DFT results

Compound  Case  Method  Remark  Result
amorphous In-Ga-Zn-O (In:Ga:Zn = 4:2:3)  O atom (bonded to 2 In and 2 Zn; 3.64 Å from the defect) at interstitial H (charge -1; as a hydroxyl; nearest metals Ga at 2.4 Å, Zn at 2.6 Å, Zn at 2.8 Å, In at 2.9 Å and Ga at 3.0 Å)  HSE06 on r²SCAN geometries  such values missed their lab check; a learned potential made the glass; metals trap two of the electrons, and in HSE06 such forms are almost never as stable as charge +1  NQCC C_Q for ¹⁷O 2.92 MHz
low-density amorphous structure of InGaZnO4 at 5.53 grams per cubic centimetre  O atom (bonded to 1 In and 2 Ga; 2.57 Å from the defect) at interstitial H (charge -1; as a hydroxyl; nearest metals Ga at 2.4 Å, In at 2.6 Å, In at 2.7 Å, Ga at 2.7 Å and Ga at 2.9 Å)  LAK on r²SCAN geometries  such values missed their lab check; a learned potential made the glass; metals trap two of the electrons, and in HSE06 such forms are almost never as stable as charge +1  NQCC C_Q for ¹⁷O 4.63 MHz
amorphous In-Ga-Zn-O (In:Ga:Zn = 10:1:1)  O atom (bonded to 3 In; 2.87 Å from the defect) at interstitial H (charge -1; as H on metal; nearest metals In at 1.9 Å, In at 2.2 Å, In at 2.5 Å, In at 3.4 Å and In at 3.6 Å)  HSE06 on r²SCAN geometries  such values missed their lab check; a learned potential made the glass; usually not the lowest form at this charge; includes a lasting rearrangement of the glass  NQCC C_Q for ¹⁷O 5.97 MHz
amorphous In-Ga-Zn-O (In:Ga:Zn = 1:1:4)  O atom (bonded to 2 Ga and 2 Zn; to 2 Ga and 1 Zn without the defect; 3.94 Å from the defect) at interstitial H (charge -1; as H on metal; nearest metals Zn at 1.6 Å, Zn at 1.9 Å, Zn at 2.6 Å, Zn at 2.8 Å and Zn at 2.9 Å)  LAK on r²SCAN geometries  such values missed their lab check; a learned potential made the glass; usually not the lowest form at this charge; includes a lasting rearrangement of the glass  NQCC C_Q for ¹⁷O 4.48 MHz
amorphous InZnO_x (In/Zn = 1/3)  O atom (bonded to 3 Zn; 3.74 Å from the defect) at an O vacancy (charge +2; the missing O was bonded to 1 In and 3 Zn; nearest metals Zn at 1.9 Å, In at 2.6 Å, Zn at 2.7 Å, Zn at 2.7 Å and Zn at 3.1 Å)  r²SCAN  such values missed their lab check; a learned potential made the glass  NQCC C_Q for ¹⁷O 3.87 MHz; electric field gradient asymmetry parameter 0.44
amorphous In-Ga-Zn oxide (In:Ga:Zn = 2:1:2)  O atom (bonded to 3 In and 1 Ga; 3.26 Å from the defect) at interstitial H (charge +1; as a hydroxyl; nearest metals In at 2.5 Å, In at 2.7 Å, In at 2.8 Å, Zn at 2.8 Å and In at 2.9 Å)  LAK on r²SCAN geometries  such values missed their lab check; a learned potential made the glass; includes a lasting rearrangement of the glass  NQCC C_Q for ¹⁷O 2.96 MHz
amorphous In-Ga-Zn-O (In:Ga:Zn = 2:1:1)  O atom (bonded to 2 In, 1 Ga and 1 Zn; 2.81 Å from the defect) at interstitial H (charge +1; as a hydroxyl; nearest metals In at 2.6 Å, Ga at 2.6 Å, In at 2.6 Å, Ga at 2.6 Å and In at 2.9 Å)  r²SCAN  such values missed their lab check; a learned potential made the glass; includes a lasting rearrangement of the glass  NQCC C_Q for ¹⁷O -1.73 MHz; electric field gradient asymmetry parameter 0.45
amorphous In2O3  O atom (bonded to 4 In; 3.63 Å from the defect) at an O vacancy holding two H (charge +2; as one H on metal and a hydroxyl; the missing O was bonded to 4 In; nearest metals In at 2.1 Å, In at 2.5 Å, In at 2.8 Å, In at 2.9 Å and In at 3.5 Å)  HSE06 on r²SCAN geometries  such values missed their lab check; a learned potential made the glass  NQCC C_Q for ¹⁷O -1.87 MHz
amorphous InZnO_x (In/Zn = 1/5)  O atom (bonded to 1 In and 3 Zn; 3.33 Å from the defect) at interstitial H (charge -1; as a hydroxyl; nearest metals Zn at 2.3 Å, Zn at 2.3 Å, Zn at 2.6 Å, Zn at 2.7 Å and Zn at 2.9 Å)  HSE06 on r²SCAN geometries  such values missed their lab check; a learned potential made the glass; it may ionize in a larger cell; metals trap two of the electrons, and in HSE06 such forms are almost never as stable as charge +1  NQCC C_Q for ¹⁷O 2.85 MHz
amorphous GaZnO_x (Ga/Zn = 2/1)  O atom (bonded to 3 Ga; 3.01 Å from the defect) at interstitial H (charge +1; as a hydroxyl; nearest metals Zn at 2.3 Å, Ga at 2.4 Å, Zn at 2.6 Å, Zn at 2.8 Å and Ga at 3.1 Å)  r²SCAN  such values missed their lab check; a learned potential made the glass  NQCC C_Q for ¹⁷O 4.91 MHz; electric field gradient asymmetry parameter 0.42
amorphous GaZnO_x (Ga/Zn = 5/1)  O atom (of a hydroxyl; neighbours Ga at 1.84 Å (which has 4 O), Ga at 1.89 Å (5 O); H at 1.044 Å; 1.04 Å from the defect) at interstitial H (charge +1; as a hydroxyl; nearest metals Ga at 2.3 Å, Ga at 2.4 Å, Zn at 2.4 Å, Ga at 2.7 Å and Ga at 2.8 Å)  r²SCAN  such values missed their lab check; a learned potential made the glass  NQCC C_Q for ¹⁷O 4.22 MHz; electric field gradient asymmetry parameter 0.36
amorphous In-Ga-Zn oxide (In:Ga:Zn = 1:4:1)  O atom (bonded to 2 Ga and 1 Zn; 2.91 Å from the defect) at an O vacancy holding one H (charge -1; as H on metal; the missing O was bonded to 3 Ga; nearest metals Ga at 1.8 Å, Ga at 2.2 Å, Ga at 2.4 Å, Ga at 2.8 Å and Zn at 3.2 Å)  r²SCAN  such values missed their lab check; a learned potential made the glass; it may ionize in a larger cell; metals trap two of the electrons, and in HSE06 such forms are almost never as stable as charge +1  NQCC C_Q for ¹⁷O 4.35 MHz; electric field gradient asymmetry parameter 0.56